DFT results

| Crystal | Symmetry | System | Method | Result |
|---|---|---|---|---|
| ordered Ge0.5Sn0.5Se2 | - | nanosheet | revPBE | electron affinity χ 5.31 eV |
| monoclinic Cd4S2SeTe | Pm | 2 GPa | r²SCAN | calculated band gap 0.76 eV |